Calculated properties

crystal	case	theory	remark	mean per-molecule reaction energy (ΔE) [eV]	reaction energy for refilling the vacancy left by the most weakly bound molecule [eV]
amorphous SiO₂ with 4.1×10¹⁴ OH/cm²	full inhibitor layer of methoxytrimethylsilane (bound by SiMe3(OMe) + H* → SiC3H9* + CH4O), surface cell area 1.45 nm², 2.8 molecules nm⁻²	HSE06-D3(BJ)//r²SCAN+rVV10	r2SCAN+rVV10 missed its lab check on layers' densities and losses; one patch of a glass that a learned potential made; the slab has a lower form; this layer may not form	-0.44	-0.18
amorphous HfO2 with 6.7 OH per nm²	full inhibitor layer of tris(dimethylamino)(methyl)silane (bound by SiMe(NMe2)3 + H* → SiC5H15N2* + C2H7N), 1.19 nm² cell, 1.7 molecules per nm²	HSE06-D3(BJ)//r²SCAN+rVV10	r2SCAN+rVV10 missed its lab check on layers' densities and losses; one patch of a glass that a learned potential made; this layer may not form	-1.62	-1.64
bare Mo(110)	full inhibitor layer of pyrrole (bound by pyrrole → C4H4N* + ½ H2), 1.54 nm² cell, 4.6 molecules per nm²	RPBE//r²SCAN+rVV10	r2SCAN+rVV10 missed its lab check on layers' densities and losses; the full layer is unfavourable at 200 °C and 100 Pa	0.03	1.52
clean ruthenium (0001) surface	full inhibitor layer of butylamine (bound by BuNH2 → C4H10N* + ½ H2), surface cell area 1.57 nm², 2.5 molecules nm⁻²	r²SCAN+rVV10	this method missed its lab check on layers' densities and losses	-1.12	-0.84
bare TiN(100)	full inhibitor layer of (dimethylamino)trimethylsilane (bound by SiMe3(NMe2) → SiC5H14N* + ½ H2), 1.78 nm² cell, 2.2 molecules per nm²	RPBE//r²SCAN+rVV10	r2SCAN+rVV10 missed its lab check on layers' densities and losses; its electronic state is in doubt; this layer may not form	1.32	1.75
a-Si₃N₄ with 4.3 NH₂/nm² and 4.3 NH/nm²	full inhibitor layer of benzenethiol (bound by PhSH + NH2* → C6H5S* + NH3), surface cell area 1.16 nm², 3.4 molecules nm⁻²	rev-vdW-DF2//r²SCAN+rVV10	r2SCAN+rVV10 missed its lab check on layers' densities and losses; one patch of a glass that a learned potential made; the slab has a lower form; this layer may not form	-0.24	-0.03